Calculated properties

monoclinic Ag2CdSnS4 [No. 6], neutral silver interstitial (Ag_i), 32-atom cell
functional: r²SCAN
largest host-atom relaxation distance: 0.382 Å

trigonal BaMnZnF6 [No. 149], neutral xenon interstitial (Xe_i), 27-atom cell
functional: r²SCAN
largest host-atom relaxation distance: 1.722 Å